Computed values

Task: estimate the vdW-DF2 result for tBuCOOH adsorbed on bare Ru(0001) (molecular adsorption, coverage 0.99 nm⁻²).
Answer: d_min(O_ads-Ru_surf) 2.24 Å